Calculated properties

PBE run on ordered Mg₀.₅Zn₀.₅SnO₃ in R3, +1.5% biaxial strain in (0001), no Poisson relaxation finished: electron effective mass = 0.22 m_e
PET-OMat-S (machine-learned potential) run on SnSi3 in P-3m1, -1.5% biaxial strain in the (10-10) plane (remark: without LO-TO splitting) finished: highest-frequency Γ mode without LO–TO splitting = 472 cm^-1
r²SCAN+D3(BJ) run on Cu6AlGe in Pmm2 (remark: doubtful: it includes the strain energy of another functional's geometry) finished: formation energy per atom = -0.10 eV/atom
r2SCAN run on Al1 La2 Mn1 O6 in P4/mmm, at 12 gigapascals (remark: doubtful) finished: spin polarization ratio near the Fermi energy = 59.74 %, highest spin moment of any atom = 3.199 Bohr magnetons